Computed values

* ferroelectric o-phase (Pca21) Hf0.5Zr0.5O2 (001) layer between two grounded N-terminated HfN (111) contacts, 8 cation planes thick, ordered alloy, rock-salt HfN strained to fit the film, abrupt single-domain model, polarization counted from cubic fluorite, at the interface that the polarization points away from: r2SCAN+rVV10 (remark: not checked against measurements; the electrode is strained by up to 5.3%; an electrode reconstructed) areal number density of film Zr to electrode Hf contacts 6.3 per nm², smallest interatomic separation between film-side Zr and electrode-side Hf 3.26 Å, mean interfacial bond length between film Zr and electrode Hf 3.87 Å